DFT results

Within DFT-HSE06, Sc2CoSnGe (space group C2/m) is found to have a calculated E_g of 0.00 eV.
Cs2RbIrO6 (space group #225) was studied in DFT-HSE06, where its calculated E_g equals 1.44 eV.
PtRhNiAl3 (space group #99) was studied in HISS, where its calculated E_g equals 0.00 eV.
Within evGW0@r2SCAN, Ga2BPAs2 (space group Imm2) is found to have a calculated E_g of 1.10 eV.
Within optPBE-vdW, FePt4PdSb (space group #123) is found to have a calculated E_g of 0.00 eV.
Within DFT-HSE06, AgGe2P3 (space group Cc) is found to have a calculated E_g of 0.45 eV.
Cd4SSe2Te (space group #119) was studied in MGGAC, where its calculated E_g equals 0.18 eV.
Within HSE06+D3(BJ), GaOBr (space group Pmmn) is found to have a calculated E_g of 3.91 eV.
La2Pt3ZnSn4 (space group #115) (+3% biaxial strain in the (001) plane) was studied in LAK, where its calculated E_g equals 0.00 eV.
FeCoSi (space group #194) was studied in WC, where its calculated E_g equals 0.00 eV.
Mo4AgGeC2 (space group #187) was studied in DFT-PBEsol, where its calculated E_g equals 0.00 eV.
Within r2SCAN+D3(BJ), C6H10N2O4 (space group #72) (at 8 GPa) is found to have a calculated E_g of 1.48 eV.
YScIn2N4 (space group #160) was studied in vdW-DF-cx, where its calculated E_g equals 1.01 eV.
SrTlO6I (space group #149) was studied in DFT (LDA), where its calculated E_g equals 1.46 eV.
Fr2HfH6 (space group #164) was studied in RS-DDH, where its calculated E_g equals 4.13 eV.
Within DFT-HSE06, SrLa2SnO6 (space group #146) (+2% biaxial strain in the (0001) plane) is found to have a calculated E_g of 4.95 eV.